YLu3Cu4C4 (space group I-42m) by DFT-HSE06 => E_mix (ref. YCuC and LuCuC, both P42/mmc) 0.646 meV/atom